Computed values

compound & case & functional & interatomic distance of the newly created Ta-O bond in the reaction product [Å] \\
\hline
OH-terminated α-cristobalite SiO2(101), 4.9 single SiOH/nm² & reaction O-SiMe3* + Ta(NMe2)5 → O-Ta(NMe2)4* + SiMe3(NMe2) (inhibitor's displacement; following O-H* + SiMe3(NMe2) → O-SiMe3* + HNMe2; the grafted Si is bonded to one O of the surface), lateral cell area of 1.63 nm² & r2SCAN+rVV10 & 2.02 \\